Simulation summary

| Compound | Symmetry | expt. | Theory | Result |
|---|---|---|---|---|
| Cs2BeAlTiO4(AsO4) | P21 | - | r²SCAN | calculated density 3.93 g/cm3; energy above the convex hull of competing phases 13 meV per atom; cohesive energy Ec 5.36 eV/atom |
| Hf2Zr6C7 | Fm-3m | - | r²SCAN | calculated density 7.95 g/cm3; energy above the convex hull of competing phases 29 meV per atom; cohesive energy Ec 7.65 eV/atom; density of states at the Fermi level 0.10 per eV per atom |
| Lu3Hf2N4 | P-3m1 | - | r²SCAN | calculated density 12.39 g/cm3; energy above the convex hull of competing phases 30 meV per atom; cohesive energy Ec 6.81 eV/atom; density of states at the Fermi level 0.25 per eV per atom |
| CaGa2O4 | P21/c | - | r²SCAN | calculated density 4.37 g/cm3; energy above the convex hull of competing phases 1 meV per atom; cohesive energy Ec 5.19 eV/atom |
| CoS2 | P42/nmc | CoS2 (cattierite, Pa-3): density 4.82 g/cm³ (natural mineral, minor Ni and Fe) | r²SCAN+rVV10 | calculated density 3.55 g/cm3; energy above the convex hull of competing phases 483 meV per atom; cohesive energy Ec 3.74 eV/atom; density of states at the Fermi level 0.69 per eV per atom |
| NaMn3Ir2As | P4/nmm | - | r²SCAN | calculated density 9.58 g/cm3; cohesive energy Ec 4.51 eV/atom; density of states at the Fermi level 0.38 per eV per atom |
| Mg4SnAs4 | Cmcm | - | r²SCAN+rVV10 | calculated density 3.81 g/cm3; cohesive energy Ec 3.10 eV/atom |
| K2LaCo4Ge4 | I4/mmm | - | r²SCAN+rVV10 | calculated density 5.63 g/cm3; cohesive energy Ec 4.09 eV/atom; density of states at the Fermi level 0.385 per eV per atom |
| BiPO4 | I41/amd | BiPO4 (P21/m): density 6.323 g/cm³ | r²SCAN | calculated density 6.43 g/cm3; energy above the convex hull of competing phases 31 meV per atom; cohesive energy Ec 4.90 eV/atom |
| SrCa3CdO5 | R3m | - | r²SCAN | calculated density 4.67 g/cm3; energy above the convex hull of competing phases 22 meV per atom; cohesive energy Ec 5.10 eV/atom |
| Mn8AlSi7N16 | P-4 | - | r²SCAN | calculated density 4.34 g/cm3; energy above the convex hull of competing phases 29 meV per atom; cohesive energy Ec 5.36 eV/atom; density of states at the Fermi level 0.27 per eV per atom |
| Ca16Pt7 | Fm-3m | - | r²SCAN | calculated density 4.91 g/cm3; energy above the convex hull of competing phases 66 meV per atom; cohesive energy Ec 3.89 eV/atom; density of states at the Fermi level 0.46 per eV per atom |
| scheelite-type ScVO4 | - | ScVO4 (I41/amd): density 3600 kg/m³ | r²SCAN | calculated density 4.25 g/cm3; energy above the convex hull of competing phases 24 meV per atom; cohesive energy Ec 6.44 eV/atom |
| WC-type MoN | - | MoN (hexagonal): density 9.18 g/cm³ (theoretical (full) density) | r²SCAN | calculated density 9.06 g/cm3; cohesive energy Ec 5.62 eV/atom; density of states at the Fermi level 0.53 per eV per atom |
| Cr3Ru2HgGe | P4/nmm | - | r²SCAN | calculated density 10.02 g/cm3; energy above the convex hull of competing phases 288 meV per atom; cohesive energy Ec 3.80 eV/atom; density of states at the Fermi level 0.68 per eV per atom |
| high-temperature BaSiO3 | - | density 4.4 g/cm³ (given as specific gravity) | r²SCAN | calculated density 4.41 g/cm3; energy above the convex hull of competing phases 15 meV per atom; cohesive energy Ec 6.27 eV/atom |